WTiMo2S8 (Pmm2), Re substituting for Mo (site 2 of 2), 1 in 4 by r²SCAN+D3(BJ)-ATM → substitutional energy 0.3 eV
Hf2 N6 Y1 Zr3(100) surface (#12), 20.6 Å film by GGA-PBEsol → surface energy per unit area 1.7 J/m^2
C1 Hf2 Mg1(11-20) surface (#160), 4.9 Å film by r²SCAN → density of electronic states g(E) within roughly 0.2 eV on either side of the Fermi level 0.989 states/eV per atom
As1 N1 Sr2 Zn1(100) surface (#11), 6.5 Å film by HSE → average nearest-neighbor distance 2.317 Å, film thickness measured between the outermost atomic centers 4.144 Å, shortest nearest-neighbor distance 1.923 Å
Mo3 Nb2 Ta1 (#123) by r²SCAN+SOC (remark: doubtful: it includes the strain energy of another functional's geometry) → E_f -0.2 eV atom⁻¹
Nb4 Ta1(001) surface (#87), 8.2 Å film by r²SCAN+D3(BJ)-ATM → calculated Eg 0.0 eV
chromium diarsenide (CrAs2) (#36), (010)-oriented surface, 22.7 Å film by MS-B86bl (remark: doubtful: it includes the strain energy of another functional's geometry) → surface energy per unit area 0.9 J/m^2
Ni1 Rh4 (#87) by r²SCAN+rVV10 → density of electronic states g(E) within roughly 0.4 eV on either side of the Fermi level 1.462 states/eV per atom
MnFe4PtNi2 (Cm), (010) surface, 4.1 Å film by GGA-PBEsol → magnetic moment 2.1 μB per atom
Cl2 K1 Tl1(110) surface (#225), 8.0 Å film by r²SCAN → electron affinity χ 2.1 eV
Cr4 Ge5 Hf2 (#72), neutral Hf vacancy (V(Hf)), 44-atom cell by GGA-PBEsol (remark: doubtful) → density of electronic states g(E) within roughly 0.4 eV on either side of the Fermi level 0.753 states/eV per atom, spin polarization P close to the Fermi level -0.15 %, total spin magnetic moment of the cell 3.017 μB, highest spin moment of any atom 1.020 μB
Li3 S1 Se3 Ta1 (#160), neutral S vacancy (V(S)), 32-atom cell, from the pure elements by SevenNet-0+D3(BJ) (machine-learned potential) → defect formation energy 3.6 eV